Simulation summary

compound  space group  functional  computed widest gap near the Fermi level [eV]  computed gap between filled and empty levels [eV]
In3Al2Sb5  R3m  HSE06  0.933  0.933